We ran rev-vdW-DF2//r2SCAN+rVV10 on the reaction H(g) → H(surface) on initially bare GaAs(110), after adsorbing 11.8 H per nm² (1.35 nm² cell) (remark: r2SCAN+rVV10 missed its lab check on metals; a rebuilt layer, which a real surface needn't reach) and found that its mean energy of reaction for building up this coverage from zero is -2.39 eV.
When the reaction OH(surface) + HF(g) → F(surface) + H2O(g) on Si(111), with one OH on each top Si atom, after replacing 5.2 OH per nm² by F (1.15 nm² cell) is calculated with rev-vdW-DF2//r2SCAN+rVV10 (remark: r2SCAN+rVV10 missed its lab check on metals), the mean energy of reaction for building up this coverage from zero is -0.29 eV and the mean reaction energy between 2.6 nm⁻² and this coverage is -0.28 eV.
We ran HSE06//r2SCAN+rVV10 on the reaction H(g) → H(surface) on 4H-SiC(000-1) with one H on each top C atom, after adsorbing 12.2 H per nm² (0.98 nm² cell) (remark: r2SCAN+rVV10 missed its lab check on metals; a rebuilt layer, which a real surface needn't reach; on the hexagonally stacked one of this polytype's two terraces) and found that its mean energy of reaction for building up this coverage from zero is -2.17 eV.
When the reaction 1/2 Cl2(g) → Cl(surface) on GaN(10-10) surface carrying 8.1 adsorbed chlorine atoms per nm², with no adsorbates beforehand (0.99 nm² cell) is calculated with rev-vdW-DF2//r2SCAN+rVV10 (remark: not checked against measurements; a rebuilt layer, which a real surface needn't reach), the mean energy of reaction for building up this coverage from zero is -1.49 eV and the mean reaction energy between 6.1 nm⁻² and this coverage is -1.52 eV.